- hydroxyl-covered monoclinic ZrO$_2$($\bar{1}$11) with a bridging OH density of 4.5 × 10¹⁴ cm⁻², surface Zr atom (bonded to 6 O, and to F of the adsorbate; 1.6 Å below the adsorbate-free surface's top heavy atom) beside intact adsorbed XeF2, 0.75 nm⁻² coverage: PBEsol ΔSCF on r2SCAN+rVV10 geometries (remark: its lab check passed, but had no case like this; at best metastable, as a reacted form is lower; less sure for a transition metal in a compound) Zr 3d5/2 CLS relative to the substrate component -0.13 eV